First-principles data

4BS (tetrabasic lead sulfate), Cl substitutional on O (ClO), 4e Wyckoff site, (x, y, z) = (0.14, 0.67, 0.21) | r2SCAN with HSE06 band edges (remark: further charges may be stable) | ZPL for capture of a valence-band hole (initial charge state 0): 3.01 eV | relaxation energy E_rel (hole capture, initial charge 0): 1.00 eV | average phonon energy ⟨ħω⟩ for hole trapping at a defect of charge 0: 36 meV | classical hole capture barrier (q = 0): 1.01 eV | free-to-bound emission peak (radiative hole capture, initial q = 0): 2.01 eV | PL FWHM (300 K, hole capture, initial charge 0): 0.58 eV
LuY3O6 (C2), Y vacancy, site 4c at 0.0 0.28 0.25 | r2SCAN with HSE06 band edges | zero-phonon line for electron capture in charge state -2: 3.67 eV | Franck–Condon shift for electron capture at charge -2: 1.05 eV | average phonon energy ⟨ħω⟩ for electron trapping at a defect of charge -2: 49 meV | Huang–Rhys factor S (lower bound, electron capture, q = -2): 21.6 | classical nonradiative multiphonon (NMP) barrier for electron capture in charge state -2: 1.63 eV | PL band maximum ħω_max for radiative capture of a CBM electron in charge state -2: 2.62 eV
Ca3SbBO3 (P63/mmc), Be on B's site | r2SCAN with HSE06 band edges (remark: further charges may be stable) | zero-phonon line for electron capture in charge state 0: 2.42 eV | Franck–Condon shift for electron capture at charge 0: 0.33 eV | average phonon energy ⟨ħω⟩ for electron trapping at a defect of charge 0: 50 meV | Huang–Rhys factor S (lower bound, electron capture, q = 0): 6.7 | classical nonradiative multiphonon (NMP) barrier for electron capture in charge state 0: 3.26 eV | PL band maximum ħω_max for radiative capture of a CBM electron in charge state 0: 2.09 eV
chalcopyrite cadmium germanium phosphide, Sb substitutional on Ge (SbGe) | r2SCAN with HSE06 band edges | ZPL for capture of a valence-band hole (initial charge state 0): 1.39 eV | relaxation energy E_rel (hole capture, initial charge 0): 0.32 eV | average phonon energy ⟨ħω⟩ for hole trapping at a defect of charge 0: 27 meV | lower-bound estimate of the Huang–Rhys parameter S for hole trapping in charge state 0: 12.0 | classical hole capture barrier (q = 0): 0.89 eV | free-to-bound emission peak (radiative hole capture, initial q = 0): 1.07 eV
xenotime-type scandium arsenate, Sc self-interstitial (Sc_i) | r2SCAN with HSE06 band edges | ZPL for capture of a valence-band hole (initial charge state -1): 4.13 eV | relaxation energy E_rel (hole capture, initial charge -1): 1.78 eV | average phonon energy ⟨ħω⟩ for hole trapping at a defect of charge -1: 31 meV | classical hole capture barrier (q = -1): 0.78 eV | free-to-bound emission peak (radiative hole capture, initial q = -1): 2.35 eV | PL FWHM (300 K, hole capture, initial charge -1): 0.75 eV
α-germanium telluride, Ge self-interstitial (Ge_i) | r2SCAN+rVV10 with HSE06 band edges | zero-phonon line for electron capture in charge state +2: 0.44 eV | Franck–Condon shift for electron capture at charge +2: 0.17 eV | average phonon energy ⟨ħω⟩ for electron trapping at a defect of charge +2: 11 meV | Huang–Rhys factor S (lower bound, electron capture, q = +2): 14.8 | classical nonradiative multiphonon (NMP) barrier for electron capture in charge state +2: 0.11 eV | PL band maximum ħω_max for radiative capture of a CBM electron in charge state +2: 0.28 eV
Cd5SeS4 (R3m), Se self-interstitial (Se_i) | r2SCAN+rVV10 with HSE06 band edges | zero-phonon line for electron capture in charge state +1: 1.37 eV | Franck–Condon shift for electron capture at charge +1: 0.37 eV | average phonon energy ⟨ħω⟩ for electron trapping at a defect of charge +1: 24 meV | Huang–Rhys factor S (lower bound, electron capture, q = +1): 15.1 | classical nonradiative multiphonon (NMP) barrier for electron capture in charge state +1: 0.69 eV | PL band maximum ħω_max for radiative capture of a CBM electron in charge state +1: 1.00 eV
PtI3 (platinum triiodide) (C2/c), Te substitutional on I (TeI), Wyckoff position 8f (0.14, 0.1, 0.12) | r2SCAN+rVV10 with HSE06 band edges | ZPL for capture of a valence-band hole (initial charge state -1): 0.84 eV | relaxation energy E_rel (hole capture, initial charge -1): 0.09 eV | free-to-bound emission peak (radiative hole capture, initial q = -1): 0.75 eV | PL FWHM (300 K, hole capture, initial charge -1): 0.16 eV